Simulation summary

Q: What does SevenNet-l3i5+D3(BJ) (machine-learned potential) give for SnSiO4 (space group C222_1)?
A: The formation energy is -2.06 eV per atom.

Task: estimate the r²SCAN result for the hafnium molybdenum tungsten oxide Hf2MoWO10 (space group Cm) (remark: doubtful: it includes the strain energy of another functional's geometry).
Answer: formation energy -2.80 eV per atom